compound & case & functional & remark & binding energy of occupied level 19 (counted from the highest, with levels of like energy grouped) [eV] & binding energy of occupied level 20 (counted from the highest, with levels of like energy grouped) [eV] & binding energy of occupied level 21 (counted from the highest, with levels of like energy grouped) [eV] & binding energy of occupied level 22 (counted from the highest, with levels of like energy grouped) [eV] & binding energy of occupied level 23 (counted from the highest, with levels of like energy grouped) [eV] & binding energy of occupied level 24 (counted from the highest, with levels of like energy grouped) [eV] \\
\hline
gaseous Ga(C5Me5)Me & name: methyl(pentamethylcyclopentadienyl)gallium & G0W0@ωB97X-D3(BJ)//ωB97X-D3(BJ) & not checked against measurements & 19.8 & 21.3 & 21.6 & 22.5 & 22.9 & 24.4 \\